{"formula": "orthorhombic CdSiSe2S", "sg": "C2221", "case": "bands: hse06, direction: fastest, kelvin: 300, field: 100, length: 50, height: 0.22", "xc": "ensemble Monte Carlo (on r²SCAN's valleys corrected by HSE06, with an input set by hand)", "remark": "with an input chosen by hand", "maximum electron drift velocity [10⁷ cm/s]": 0.89, "field required for 90% of maximum electron velocity [kV/cm]": 37, "field strength at which the electron drift velocity vd peaks [kV/cm]": 52, "drop in electron drift velocity from its peak to its value at twice the peak field [%]": 32, "electron drift velocity vd at E = 100 kV/cm [10⁷ cm/s]": 0.63, "mean electron energy ⟨E⟩ (F = 100 kV/cm) [eV]": 0.202}
{"formula": "tetragonal LiGa4As3Te2", "sg": "I-4m2", "case": "bands: hse06, direction: fastest, kelvin: 300, field: 100, length: 50", "xc": "ensemble Monte Carlo (on r²SCAN's valleys corrected by HSE06)", "maximum electron drift velocity [10⁷ cm/s]": 1.10, "field required for 90% of maximum electron velocity [kV/cm]": 6.1, "drop in electron drift velocity from its peak to its value at twice the peak field [%]": 16, "electron drift velocity vd at E = 100 kV/cm [10⁷ cm/s]": 0.76, "mean electron energy ⟨E⟩ (F = 100 kV/cm) [eV]": 0.581, "electron v_avg from x = 0 to 50 nm under an applied field of 100 kV/cm [10⁷ cm/s]": 3.06}